Simulation summary

PBEsol on HSE06 geometries gives a Si dopant on a Hf site paired with a Nb dopant on a Hf site in monoclinic hafnium(IV) oxide (P2<sub>1</sub>/c) (charge 0, spin 1/2, about C1 symmetry, nucleus: Hf with 7 O at 2.05 to 2.25 Å, 3.42 Å from the atom with the most spin) (remark: hardly checked against measurements for such a metal; the isotropic part lacks core polarization) an isotropic ¹⁷⁷Hf hyperfine coupling a of 17.1 MHz and an axial ¹⁷⁷Hf hyperfine coupling b (A∥ = a + 2b) of -0.38 MHz.